| Compound | Space group | Case | Theory | Remark | Result |
|---|---|---|---|---|---|
| La8Ga6AlTl intermetallic | Fmm2 | - | DFT (r2SCAN) | - | crystallographic density Dx 6.311 g/cc; mean NN distance 2.959 Å; unit-cell parameter a 8.624 Å; lattice parameter b 9.319 Å; c 23.06 Å; mean nearest-neighbour (NN) distance of aluminum for a coordination number of 2 2.617 Å |
| niobium titanium carbide NbTi5C6 | P-3m1 | W_{Ti} (site 1 of 3), 1 out of 20 | r2SCAN-L | - | electronic density of states near the Fermi level (within about 0.4 eV) 0.255 states/eV per atom |
| LaAg2O4 | I41/a | neutral He interstitial, 28-atom cell, from the pure elements | DFT (PBEsol) | - | energy of formation 2.1 eV |
| vanadium tin oxide VSnO4 | I41md | (110) surface plane, thickness t = 13.9 Å | PET-OMat-S (machine-learned potential) | - | surface energy 1.0 J/m^2 |
| Ti2Ni intermetallic | Fd-3m | Hf_{Ti} (6-fold site), 1 out of 16 | DFT (r2SCAN) | - | unit-cell parameter a 11.31 Å; average distance from the dopant site to its 6 nearest neighbors 2.596 Å; relative change in volume per atom 1.751 % |
| barium tungsten oxide BaW2O6 | C2/m | vanadium substituting for tungsten, 1 out of 8 | DFT (r2SCAN) | - | unit-cell parameter a 5.226 Å; lattice parameter b 8.825 Å; c 5.886 Å; average distance from the dopant site to its 6 nearest neighbors 2.010 Å; relative change in volume per atom -0.446 % |
| FeCoPt2 intermetallic | I4/mmm | (100) surface plane, thickness t = 3.8 Å | hybrid DFT (HSE06) | - | work function φ 5.0 eV |
| ScPdAg | Cmcm | - | vdW-DF-cx | - | cell volume per atom 17 Å³ per atom |
| ZrPt4Pd intermetallic | Cmcm | (010) surface plane, thickness t = 11.9 Å | hybrid DFT (HSE06) | - | electronic density of states near the Fermi level (within about 0.2 eV) 0.496 states/eV per atom |
| Pb7STe6 | C2/m | neutral S_{i}, 42-site supercell, all Δμ = 0 relative to the elemental phases | rVV10 | doubtful: it includes the strain energy of another functional's geometry | energy of formation 1.0 eV |
| cesium thallium copper chloride CsTlCu2Cl4 | I222 | (100) surface plane, thickness t = 14.7 Å | DFT-LDA | - | CBM depth below vacuum 3.2 eV |
| rubidium beryllium chloride RbBeCl3 | C2/m | - | HSE12s | - | theoretical widest DOS gap near the Fermi level EF 7.013 eV; theoretical occupied-unoccupied gap 7.013 eV |
| Cs2Rb2Na4Se3S | I4mm | - | DFT (PBEsol) | - | enthalpy of formation -1.1 eV per atom |
| V4Cr5 | I4/mmm | - | DFT (r2SCAN) | - | cell volume per atom 12 Å³ per atom |
| Cu2AlBS4 | I-4 | Zn_{Al}, 1 out of 4 | r2SCAN+D3(BJ)-ATM | doubtful: the moment doesn't fit the electron count, so bands are partly filled on this k-mesh | total magnetic moment per cell 0.804 μ_B; max. atomic spin moment ms 0.068 μ_B |
| Ca2LaTaN4 | Pmn21 | neutral N vacancy (site 2 of 3), 32-atom cell, from the pure elements | hybrid DFT (HSE06) | doubtful: it includes the strain energy of another functional's geometry | energy of formation 3.6 eV |
| Ca3InN3 | P63/m | (0001) surface, 5.0 Å film | PET-MAD-S 1.6 (machine-learned potential) | - | surface energy 0.6 J/m^2 |
| platinum nickel silicide Pt7NiSi8 | Pm | - | hybrid DFT (HSE06) | - | electronic density of states near the Fermi level (within about 0.4 eV) 0.200 states/eV per atom |
| palladium gold bismuth antimonide Pd3AuBi6Sb2 | R-3 | (0001) surface plane, thickness t = 11.9 Å | SevenNet-0 (machine-learned potential) | - | surface energy 0.4 J/m^2 |
| MgLaRh4 | F-43m | neutral Mg-on-La antisite, 24-atom cell | SCAN+rVV10 | - | electronic density of states near the Fermi level (within about 0.4 eV) 0.805 states/eV per atom |
| Cu2MoSe4 | I-42m | sheet, 3 layers | optB86b-vdW | - | ionization energy 5.4 eV |
| strontium thallium tin chloride SrTl2SnCl6 | R3 | neutral Sr_{Tl} (site 2 of 2), 30-site supercell, all Δμ = 0 relative to the elemental phases | hybrid DFT (HSE06) | - | energy of formation -2.7 eV |
| GaAl2Te3 | C2/m | sheet, 1 layer | HISS | - | ionization energy 5.6 eV |
| Ga4NP2Sb(11-20) surface | P3m1 | thickness t = 5.7 Å | DFT (r2SCAN) | - | surface energy 0.4 J/m^2 |